Computed values

Formula & Space group & Case & Method & Average volume per atom [Å³/atom] \\
\hline
trigonal InGaN$_{2}$ & P3m1, no. 156 & - & DFT (PBEsol) & 13 \\
Na3VAs2Cl2 & Fmm2 & at 1 GPa & vdW-DF-cx & 23 \\